Relaxed structures from a DFT study of interstitial O near the interface of orthorhombic HfO2(100) on amorphous SiO2

They can include metastable forms and reference structures, such as a clean host or a free molecule. Learned potentials proposed many of the starting structures, and made any amorphous part.

A periodic cell (Hf50O175Si37, charge +1, net moment 1 μB), relaxed in r2SCAN:
262
Lattice="11.2608 0 0 0.0512 11.2991 0 0 0 25.829" pbc="T T T"
O 11.135 10.239 0.016
O 6.678 1.094 0.123
O 2.848 6.027 0.152
O 4.912 7.655 0.199
O 9.245 1.916 0.296
O 0.31 6.769 0.317
O 7.211 8.852 0.263
O 4.832 4.147 0.408
O 2.422 10.924 0.379
Hf 2.386 1.844 0.927
Hf 9.053 4.122 0.93
Hf 1.067 4.959 0.918
Hf 3.522 9.294 1.052
Hf 11.227 8.588 1.163
Hf 6.779 10.703 1.226
Hf 5.857 2.797 1.331
Hf 4.595 5.885 1.262
Hf 10.404 0.618 1.413
Hf 8.174 7.389 1.386
O 8.731 10.703 1.736
O 4.205 1.598 1.774
O 10.844 3.695 1.825
O 6.531 6.189 1.859
O 1.829 8.426 1.875
O 0.925 1.097 2.438
O 7.652 3.325 2.402
O 1.999 3.398 2.417
O 5.302 10.056 2.377
O 9.874 7.908 2.538
O 3.204 5.573 2.644
O 8.837 5.592 2.563
O 4.135 7.885 2.622
O 6.451 1.017 2.702
O 10.978 10.195 2.654
O 0.702 6.109 2.941
O 5.274 3.983 3.027
O 7.464 8.614 3.002
O 2.998 10.676 3.021
O 9.746 1.618 3.105
Hf 4.58 0.515 3.576
Hf 0.24 2.845 3.585
Hf 7.011 5.095 3.617
Hf 2.393 7.302 3.581
Hf 9.218 9.665 3.683
Hf 5.611 8.556 3.932
Hf 7.899 1.814 3.99
Hf 3.395 4.056 3.979
Hf 10.244 6.284 3.988
Hf 1.237 10.844 3.951
O 3.458 1.956 4.447
O 10.268 4.22 4.501
O 5.772 6.487 4.465
O 1.222 8.751 4.487
O 8.038 11.05 4.514
O 0.485 1.292 5.01
O 7.245 3.559 5.037
O 9.5 8.081 5.036
O 5.024 10.311 4.989
O 2.708 5.802 5.09
O 1.641 3.541 5.187
O 8.404 5.816 5.2
O 3.894 8.044 5.212
O 10.643 10.344 5.229
O 6.122 1.293 5.283
O 9.095 2.017 5.743
O 4.62 4.234 5.71
O 0.13 6.51 5.72
O 6.886 8.781 5.703
O 2.418 11.046 5.717
Hf 2.277 1.804 6.241
Hf 4.528 6.304 6.224
Hf 0.038 8.605 6.228
Hf 6.808 10.855 6.242
Hf 9.049 4.071 6.254
Hf 3.594 9.638 6.543
Hf 10.309 0.633 6.574
Hf 5.807 2.859 6.626
Hf 1.323 5.11 6.613
Hf 8.066 7.397 6.571
O 10.866 3.947 7.143
O 6.367 6.228 7.108
O 1.875 8.513 7.102
O 4.095 1.705 7.173
O 8.618 10.777 7.157
O 0.828 1.113 7.576
O 9.824 7.95 7.634
O 5.353 10.183 7.592
O 7.587 3.422 7.687
O 3.11 5.622 7.658
O 8.722 5.669 7.826
O 4.213 7.912 7.782
O 10.989 10.174 7.785
O 6.487 1.127 7.924
O 1.944 3.361 7.87
O 0.729 6.24 8.325
O 9.72 1.726 8.384
O 5.223 3.932 8.397
O 7.468 8.549 8.41
O 3.086 10.705 8.393
Hf 2.444 7.395 8.823
Hf 4.719 0.61 8.926
Hf 0.16 2.861 8.908
Hf 6.902 5.186 8.876
Hf 9.195 9.727 8.854
Hf 5.57 8.638 9.13
Hf 1.213 10.796 9.106
Hf 10.149 6.415 9.157
Hf 7.876 1.937 9.284
Hf 3.374 4.011 9.268
O 1.186 8.732 9.631
O 5.615 6.519 9.66
O 10.293 4.347 9.792
O 3.456 1.908 9.885
O 8.215 11.228 9.973
O 0.601 1.209 10.089
O 2.655 5.824 10.216
O 9.546 8.16 10.244
O 5.374 10.385 10.222
O 10.666 10.352 10.323
O 7.274 3.724 10.379
O 8.395 5.928 10.413
O 6.088 1.585 10.549
O 3.845 8.19 10.457
O 1.572 3.522 10.572
O 9.158 2.211 11.021
O 4.48 4.233 10.991
O 11.213 6.56 11.027
O 6.743 8.24 10.953
O 2.31 10.827 11.087
Hf 9.036 4.198 11.442
Hf 4.378 6.342 11.363
Hf 0.156 8.669 11.413
Hf 2.167 1.584 11.456
Hf 9.973 0.449 11.639
O 7.421 9.232 11.562
Hf 6.691 11.284 11.706
Hf 1.201 5.251 11.824
Hf 8.471 7.349 11.947
Hf 5.863 3.304 12.161
Hf 3.395 9.488 12.23
O 6.143 5.729 12.269
O 1.85 8.263 12.275
O 10.822 3.962 12.486
O 8.372 0.037 12.631
O 0.301 1.48 12.595
O 2.961 5.824 12.796
O 10.923 10.294 12.884
O 3.414 1.103 12.951
O 8.825 5.669 13.015
O 4.744 7.627 13.049
O 10.022 8.091 12.961
O 5.188 10.482 13.013
O 5.984 1.448 13.096
O 1.888 3.328 13.235
O 7.615 3.638 13.276
Si 0.296 2.866 13.405
Si 6.082 6.827 13.541
O 7.311 7.85 13.519
O 4.515 3.554 13.625
O 0.752 5.908 13.732
Si 4.725 0.607 13.759
Si 10.391 9.275 14.038
O 2.833 9.887 14.121
Si 7.929 4.961 14.218
Si 2.231 6.164 14.284
Si 3.118 3.567 14.393
O 6.555 5.758 14.704
O 0.424 8.809 14.842
O 11.024 2.697 14.867
O 2.611 7.475 15.118
O 9.212 9.561 15.104
O 2.8 4.934 15.174
Si 2.007 8.979 15.155
O 4.739 0.739 15.381
O 2.825 2.391 15.465
O 8.865 4.897 15.514
O 0.414 0.298 15.94
Si 11.047 1.759 16.186
Si 4.074 1.884 16.361
O 9.568 7.33 16.419
O 5.013 3.214 16.526
O 9.492 1.557 16.574
Si 9.254 8.917 16.618
O 1.94 9.579 16.674
Si 9.49 5.755 16.755
O 10.89 5.037 17.13
Si 0.655 10.467 17.117
O 7.473 3.098 17.247
O 0.577 2.603 17.312
O 7.837 9.122 17.42
O 10.517 9.643 17.352
Si 6.027 3.615 17.726
Si 8.66 2.179 17.809
O 3.656 1.43 17.86
Si 11.093 3.775 18.143
O 6.109 5.183 18.148
O 8.651 5.572 18.103
O 0.969 11.291 18.474
O 7.998 0.971 18.638
O 9.701 3.093 18.665
Si 7.095 8.899 18.881
O 5.564 2.764 19.019
Si 7.36 5.811 19.009
O 5.472 9.021 19.132
Si 4.254 1.87 19.324
O 7.354 7.379 19.316
O 0.715 4.228 19.39
O 1.246 6.854 19.657
Si 8.43 0.106 19.928
O 7.778 9.957 19.894
Si 0.349 10.924 19.922
O 10.061 11.264 19.95
O 0.541 9.341 20.041
O 4.713 0.546 20.101
O 3.075 8.681 20.344
O 3.301 2.678 20.376
O 7.496 5.051 20.422
Si 1.166 5.399 20.373
Si 1.538 8.196 20.526
Si 4.682 8.753 20.548
O 2.641 5.121 20.942
O 0.993 0.452 21.105
O 8.024 0.928 21.233
O 5.095 4.375 21.171
O 5.187 7.407 21.302
Si 3.587 3.921 21.414
O 0.167 5.492 21.65
O 5.051 9.889 21.649
Si 4.692 0.163 21.678
Si 6.591 4.621 21.687
O 1.077 7.912 22.061
O 3.272 0.432 22.343
O 7.21 3.262 22.276
Si 7.247 1.664 22.401
Si 1.701 0.67 22.521
O 5.766 1.035 22.512
O 6.49 5.771 22.829
Si 0.435 6.606 22.798
Si 5.449 7.016 22.854
O 3.413 3.679 23.016
O 1.414 2.151 23.115
O 4.062 6.695 23.612
O 10.334 6.773 23.647
O 1.23 10.896 23.634
O 6.153 8.224 23.706
O 8.095 1.391 23.761
O 1.585 6.193 23.844
Si 2.53 2.855 24.097
Si 2.797 6.954 24.621
O 3.317 1.741 24.945
O 2.619 8.483 25.126
Si 7.886 1.93 25.239
Si 10.119 6.439 25.23
Si 5.847 8.687 25.202
Si 1.125 11.077 25.215
O 1.87 3.58 25.457
O 10.613 4.784 25.48
O 7.393 3.431 25.594
O 5.173 10.112 25.588
O 0.567 1.247 25.741
O 8.575 5.894 25.788
O 9.618 7.988 25.82

A periodic cell (Hf50O175Si37, charge +1, net moment 1 μB), relaxed in r2SCAN:
262
Lattice="11.2608 0 0 0.0512 11.2991 0 0 0 25.829" pbc="T T T"
O 11.133 10.216 0.02
O 6.681 1.047 0.122
O 2.824 6.003 0.176
O 4.899 7.633 0.199
O 7.203 8.823 0.244
O 9.248 1.873 0.28
O 0.29 6.736 0.313
O 4.828 4.112 0.407
O 2.42 10.902 0.381
Hf 2.385 1.822 0.921
Hf 9.05 4.081 0.909
Hf 1.047 4.924 0.912
Hf 3.516 9.275 1.06
Hf 4.594 5.856 1.249
Hf 11.224 8.558 1.154
Hf 6.787 10.662 1.235
Hf 5.859 2.756 1.321
Hf 10.405 0.588 1.415
Hf 8.17 7.358 1.369
O 8.741 10.673 1.727
O 4.203 1.563 1.765
O 10.84 3.651 1.815
O 6.53 6.15 1.845
O 1.82 8.399 1.876
O 0.934 1.061 2.442
O 7.658 3.288 2.385
O 2 3.376 2.407
O 5.296 10.034 2.383
O 8.843 5.554 2.535
O 9.873 7.871 2.517
O 4.132 7.86 2.612
O 6.45 0.988 2.699
O 3.244 5.543 2.663
O 10.975 10.164 2.669
O 0.721 6.066 2.916
O 5.286 3.923 3.03
O 7.46 8.604 2.964
O 2.997 10.639 3.022
O 9.752 1.587 3.101
Hf 4.572 0.493 3.571
Hf 0.254 2.803 3.581
Hf 7.015 5.05 3.593
Hf 2.402 7.27 3.571
Hf 9.218 9.627 3.682
Hf 5.607 8.541 3.919
Hf 7.907 1.78 3.98
Hf 3.405 4.016 3.982
Hf 10.261 6.241 3.959
Hf 1.24 10.811 3.963
O 3.442 1.917 4.44
O 5.804 6.477 4.448
O 10.289 4.178 4.487
O 1.228 8.713 4.481
O 8.038 11.023 4.492
O 0.478 1.256 5.023
O 7.259 3.519 5.029
O 9.512 8.029 4.989
O 5.02 10.299 5.003
O 8.426 5.741 5.141
O 2.72 5.779 5.089
O 1.651 3.507 5.187
O 3.901 8.034 5.203
O 6.124 1.276 5.276
O 10.658 10.297 5.278
O 6.898 8.773 5.64
O 9.11 1.969 5.742
O 4.622 4.214 5.697
O 0.153 6.475 5.693
O 2.416 11.008 5.722
Hf 9.079 4.019 6.238
Hf 4.539 6.299 6.207
Hf 0.082 8.554 6.223
Hf 6.794 10.841 6.213
Hf 2.259 1.763 6.254
Hf 8.039 7.315 6.453
Hf 10.307 0.59 6.625
Hf 5.819 2.854 6.615
Hf 1.357 5.084 6.605
Hf 3.619 9.623 6.575
O 6.379 6.118 7.034
O 4.093 1.691 7.142
O 10.902 3.943 7.129
O 1.909 8.477 7.103
O 8.61 10.739 7.106
O 9.819 7.871 7.534
O 0.808 1.101 7.614
O 5.391 10.189 7.636
O 7.592 3.434 7.68
O 3.153 5.61 7.654
O 8.748 5.632 7.764
O 4.279 7.914 7.784
O 6.472 1.18 7.94
O 1.983 3.358 7.879
O 10.979 10.108 7.916
O 7.424 8.362 8.226
O 0.777 6.225 8.306
O 9.688 1.794 8.366
O 5.254 3.928 8.404
O 3.038 10.722 8.378
Hf 9.071 9.489 8.675
Hf 6.929 5.224 8.848
Hf 2.525 7.371 8.806
Hf 4.692 0.629 8.898
Hf 0.177 2.838 8.893
Hf 10.181 6.342 9.095
Hf 5.651 8.669 9.236
Hf 7.873 2.052 9.282
Hf 3.432 4.037 9.269
Hf 1.213 10.716 9.259
O 5.664 6.564 9.632
O 10.239 4.291 9.75
O 1.253 8.655 9.676
O 7.946 11.239 9.731
O 3.536 1.994 9.861
O 9.361 10.991 10.005
O 0.566 1.216 10.146
O 9.708 8.159 10.143
O 2.734 5.818 10.221
O 8.409 6.01 10.338
O 5.153 10.439 10.256
O 7.283 3.773 10.398
O 3.908 8.168 10.464
O 6.149 1.499 10.621
O 1.62 3.513 10.557
O 7.068 8.976 10.788
O 4.623 4.289 11.044
O 11.239 6.381 10.979
O 9.108 2.218 11.108
O 11.306 10.321 11.09
O 2.558 10.939 11.051
Hf 2.29 1.599 11.448
Hf 4.482 6.386 11.397
Hf 9.059 4.316 11.465
Hf 0.238 8.383 11.474
Hf 6.64 10.997 11.638
Hf 10.175 0.572 11.736
Hf 8.264 7.644 11.733
Hf 1.325 5.188 11.803
Hf 5.93 3.124 12.132
O 6.413 6.418 12.09
Hf 3.469 9.507 12.224
O 1.956 8.24 12.307
O 8.482 11.032 12.346
O 10.865 3.933 12.475
O 0.554 1.499 12.696
O 3.045 5.867 12.79
O 9.846 8.59 12.764
O 3.644 1.311 12.891
O 8.868 5.94 12.943
O 4.659 7.806 13.099
O 5.177 10.49 13.068
O 6.21 1.344 13.157
O 1.983 3.468 13.245
O 7.544 3.928 13.172
Si 0.417 2.924 13.438
O 7.287 8.414 13.374
Si 6.154 7.313 13.486
O 4.668 3.636 13.656
O 0.788 5.963 13.653
O 10.115 11.13 13.681
Si 4.848 0.665 13.776
O 2.761 10.052 14.041
Si 7.911 5.27 14.108
Si 10.065 9.536 14.088
Si 2.252 6.26 14.234
Si 3.246 3.701 14.389
O 0.303 9.133 14.516
O 6.593 6.157 14.568
O 11.095 2.775 14.882
O 2.444 7.622 15.035
Si 1.866 9.135 15.008
O 2.886 5.077 15.155
O 8.983 9.387 15.251
O 4.764 0.807 15.393
O 2.881 2.512 15.436
O 8.75 5.049 15.466
O 0.378 0.346 15.962
Si 11.029 1.811 16.177
Si 4.083 1.952 16.362
O 9.46 1.652 16.522
O 5.02 3.275 16.576
O 9.687 7.304 16.579
O 1.797 9.588 16.572
Si 9.438 5.729 16.783
Si 9.216 8.842 16.754
O 10.792 4.919 17.113
Si 0.591 10.507 17.122
O 7.468 3.132 17.311
O 0.567 2.57 17.355
O 10.453 9.698 17.371
O 7.815 8.997 17.572
O 3.637 1.46 17.842
Si 8.639 2.165 17.815
Si 6.02 3.633 17.797
O 8.601 5.569 18.139
Si 11.052 3.721 18.182
O 6.081 5.19 18.26
O 0.954 11.267 18.499
O 7.995 0.897 18.57
O 9.682 3.02 18.73
Si 7.069 8.837 19.021
O 5.561 2.725 19.052
Si 7.356 5.786 19.111
O 5.441 8.941 19.18
Si 4.23 1.85 19.323
O 0.685 4.211 19.401
O 7.361 7.337 19.52
O 1.192 6.829 19.66
Si 8.391 0.105 19.923
Si 0.308 10.898 19.937
O 7.705 9.971 19.983
O 10.02 11.235 19.963
O 4.661 0.505 20.083
O 0.477 9.311 20.052
O 3.014 8.659 20.334
O 3.284 2.666 20.374
Si 1.147 5.377 20.381
O 7.518 4.962 20.486
Si 1.482 8.17 20.528
Si 4.612 8.703 20.575
O 2.635 5.112 20.926
O 0.953 0.422 21.119
O 7.999 1.024 21.169
O 5.085 4.355 21.187
O 5.096 7.356 21.334
Si 3.572 3.909 21.41
Si 4.655 0.129 21.664
Si 6.572 4.586 21.74
O 0.162 5.45 21.667
O 4.979 9.85 21.66
O 1.046 7.883 22.068
O 3.247 0.437 22.334
Si 7.222 1.637 22.407
O 7.146 3.237 22.387
Si 1.675 0.651 22.526
O 5.758 0.97 22.489
Si 0.417 6.574 22.807
O 6.47 5.76 22.853
Si 5.41 6.986 22.879
O 3.384 3.662 23.008
O 1.384 2.13 23.12
O 10.309 6.74 23.64
O 1.224 10.869 23.637
O 8.083 1.315 23.75
O 4.042 6.644 23.656
O 6.112 8.214 23.698
O 1.564 6.17 23.857
Si 2.512 2.832 24.092
Si 2.77 6.928 24.644
O 3.307 1.717 24.933
O 2.595 8.46 25.137
Si 7.886 1.876 25.226
Si 10.102 6.409 25.223
Si 5.829 8.669 25.201
Si 1.124 11.052 25.219
O 1.862 3.556 25.453
O 10.603 4.751 25.467
O 7.392 3.38 25.576
O 5.159 10.091 25.6
O 0.567 1.222 25.743
O 8.563 5.861 25.772
O 9.607 7.962 25.807

A periodic cell (Hf50O175Si37, charge +2), relaxed in r2SCAN:
262
Lattice="11.2608 0 0 0.0512 11.2991 0 0 0 25.829" pbc="T T T"
O 11.144 10.235 0.023
O 6.681 1.094 0.124
O 2.853 6.015 0.121
O 4.909 7.66 0.213
O 9.247 1.92 0.3
O 0.325 6.768 0.319
O 7.217 8.851 0.261
O 4.836 4.165 0.399
O 2.441 10.934 0.353
Hf 9.051 4.115 0.941
Hf 2.369 1.844 0.956
Hf 1.07 4.967 0.972
Hf 3.554 9.334 1.113
Hf 11.239 8.587 1.173
Hf 6.788 10.705 1.226
Hf 5.854 2.798 1.325
Hf 4.603 5.894 1.276
Hf 10.401 0.616 1.414
Hf 8.175 7.385 1.389
O 8.735 10.702 1.733
O 4.2 1.601 1.773
O 10.847 3.691 1.833
O 6.538 6.188 1.856
O 1.848 8.428 1.863
O 0.926 1.088 2.439
O 7.644 3.322 2.403
O 1.992 3.384 2.427
O 5.305 10.05 2.379
O 9.875 7.905 2.535
O 3.16 5.564 2.607
O 8.836 5.588 2.564
O 4.14 7.872 2.64
O 6.444 1.019 2.699
O 10.98 10.191 2.655
O 0.692 6.112 2.934
O 5.262 4.008 3.007
O 7.466 8.61 3.001
O 3.002 10.664 2.992
O 9.745 1.614 3.104
Hf 4.588 0.516 3.588
Hf 0.23 2.838 3.603
Hf 7.014 5.092 3.623
Hf 2.396 7.296 3.596
Hf 9.22 9.661 3.689
Hf 5.622 8.548 3.949
Hf 7.898 1.809 3.995
Hf 3.393 4.056 3.977
Hf 10.237 6.285 3.997
Hf 1.239 10.837 3.957
O 3.459 1.957 4.439
O 10.267 4.22 4.503
O 5.773 6.483 4.464
O 1.225 8.748 4.478
O 8.035 11.046 4.51
O 0.486 1.283 5.01
O 7.242 3.554 5.035
O 9.5 8.078 5.037
O 5.023 10.306 4.989
O 2.714 5.795 5.077
O 1.641 3.535 5.187
O 8.405 5.812 5.2
O 3.895 8.037 5.222
O 10.65 10.339 5.228
O 6.117 1.287 5.276
O 9.095 2.013 5.739
O 4.62 4.228 5.702
O 0.14 6.51 5.713
O 6.887 8.777 5.704
O 2.43 11.042 5.703
Hf 2.279 1.8 6.246
Hf 4.53 6.298 6.234
Hf 0.038 8.601 6.235
Hf 6.806 10.853 6.249
Hf 9.045 4.066 6.261
Hf 10.306 0.628 6.581
Hf 5.803 2.854 6.63
Hf 1.322 5.103 6.616
Hf 8.067 7.393 6.579
Hf 3.599 9.635 6.556
O 10.866 3.944 7.141
O 6.369 6.222 7.105
O 1.876 8.514 7.101
O 4.095 1.698 7.17
O 8.618 10.77 7.153
O 0.83 1.106 7.574
O 9.828 7.942 7.631
O 5.359 10.177 7.6
O 7.586 3.416 7.687
O 3.107 5.619 7.651
O 8.723 5.663 7.822
O 4.214 7.908 7.793
O 10.986 10.17 7.787
O 6.485 1.123 7.92
O 1.944 3.357 7.87
O 0.73 6.235 8.32
O 9.718 1.722 8.38
O 5.221 3.926 8.391
O 7.472 8.542 8.406
O 3.083 10.705 8.388
Hf 2.443 7.39 8.828
Hf 4.723 0.604 8.935
Hf 0.159 2.858 8.91
Hf 6.904 5.175 8.876
Hf 9.189 9.725 8.861
Hf 5.58 8.628 9.148
Hf 1.212 10.793 9.108
Hf 10.152 6.407 9.156
Hf 7.873 1.928 9.292
Hf 3.377 4.003 9.272
O 1.183 8.729 9.632
O 5.603 6.5 9.65
O 10.291 4.344 9.789
O 3.457 1.906 9.881
O 8.21 11.221 9.965
O 0.596 1.206 10.089
O 2.66 5.815 10.213
O 9.541 8.152 10.239
O 5.351 10.374 10.236
O 10.663 10.347 10.325
O 7.27 3.716 10.38
O 8.389 5.923 10.403
O 3.833 8.182 10.464
O 6.089 1.564 10.552
O 1.571 3.519 10.57
O 9.16 2.207 11.021
O 4.485 4.226 10.994
O 11.222 6.557 11.019
O 6.677 8.198 10.975
O 2.311 10.832 11.077
Hf 9.033 4.197 11.444
Hf 4.387 6.337 11.361
Hf 0.142 8.665 11.413
Hf 2.167 1.586 11.457
Hf 9.983 0.449 11.643
O 7.38 9.21 11.612
Hf 6.697 11.251 11.719
Hf 1.205 5.246 11.819
Hf 8.433 7.362 11.917
Hf 5.866 3.284 12.162
Hf 3.403 9.505 12.209
O 6.145 5.727 12.279
O 1.854 8.267 12.264
O 10.821 3.967 12.484
O 8.383 0.024 12.629
O 0.306 1.483 12.596
O 2.962 5.837 12.793
O 3.419 1.102 12.944
O 9.988 8.101 12.942
O 10.934 10.287 12.882
O 8.809 5.685 13.003
O 5.176 10.473 13.029
O 5.992 1.432 13.102
O 4.742 7.621 13.07
O 1.889 3.333 13.233
O 7.626 3.633 13.269
Si 0.296 2.87 13.405
O 4.519 3.548 13.624
Si 6.07 6.811 13.558
O 7.303 7.839 13.569
O 0.756 5.915 13.726
Si 4.726 0.605 13.765
Si 10.376 9.271 14.031
O 2.8 9.883 14.094
Si 7.941 4.955 14.212
Si 2.236 6.166 14.284
Si 3.121 3.564 14.393
O 6.558 5.743 14.712
O 0.411 8.785 14.826
O 11.012 2.704 14.861
O 2.613 7.479 15.114
Si 1.989 8.976 15.145
O 9.207 9.571 15.099
O 2.807 4.936 15.169
O 4.727 0.736 15.386
O 2.821 2.39 15.463
O 8.877 4.903 15.504
O 0.405 0.305 15.93
Si 11.038 1.765 16.181
Si 4.066 1.883 16.366
O 9.561 7.34 16.411
O 5.008 3.211 16.526
O 9.485 1.565 16.574
Si 9.249 8.927 16.614
O 1.93 9.586 16.656
Si 9.491 5.765 16.752
O 10.892 5.051 17.126
Si 0.65 10.477 17.109
O 0.575 2.61 17.3
O 7.467 3.104 17.253
O 10.515 9.65 17.347
O 7.833 9.136 17.413
Si 6.019 3.618 17.728
Si 8.659 2.19 17.813
O 3.644 1.435 17.866
Si 11.096 3.784 18.134
O 6.098 5.188 18.143
O 8.643 5.578 18.092
O 0.922 0 18.465
O 8.002 0.982 18.646
O 9.705 3.106 18.661
Si 7.1 8.912 18.877
O 5.552 2.773 19.024
Si 7.352 5.819 18.997
O 5.479 9.05 19.135
Si 4.241 1.879 19.328
O 7.345 7.387 19.303
O 0.733 4.234 19.372
O 1.25 6.869 19.642
Si 8.442 0.111 19.929
O 7.8 9.958 19.891
Si 0.36 10.937 19.916
O 0.548 9.354 20.04
O 10.076 11.288 19.958
O 4.692 0.557 20.113
O 3.083 8.691 20.349
O 3.29 2.691 20.384
O 7.49 5.061 20.412
Si 1.173 5.412 20.35
Si 1.544 8.207 20.517
Si 4.69 8.774 20.546
O 2.647 5.146 20.932
O 1.021 0.458 21.098
O 8.028 0.922 21.24
O 5.095 4.375 21.192
O 5.204 7.425 21.294
Si 3.58 3.939 21.409
O 0.166 5.496 21.624
Si 4.697 0.177 21.689
Si 6.599 4.626 21.682
O 5.051 9.902 21.66
O 1.08 7.916 22.053
O 7.228 3.272 22.272
O 3.286 0.449 22.384
Si 7.256 1.674 22.398
Si 1.708 0.663 22.523
O 5.771 1.054 22.517
O 6.503 5.78 22.825
Si 0.434 6.605 22.773
Si 5.468 7.028 22.84
O 3.378 3.709 23.015
O 1.409 2.132 23.148
O 4.07 6.709 23.592
O 10.341 6.762 23.64
O 1.232 10.883 23.631
O 6.155 8.23 23.713
O 8.102 1.4 23.762
O 1.586 6.183 23.818
Si 2.516 2.877 24.098
Si 2.8 6.937 24.584
O 3.353 1.798 24.966
O 2.606 8.452 25.145
Si 7.888 1.933 25.238
Si 10.132 6.43 25.219
Si 5.845 8.685 25.209
Si 1.125 11.074 25.21
O 1.856 3.583 25.474
O 10.628 4.784 25.499
O 7.391 3.432 25.602
O 5.169 10.11 25.601
O 0.574 1.244 25.74
O 8.591 5.888 25.788
O 9.634 7.978 25.82
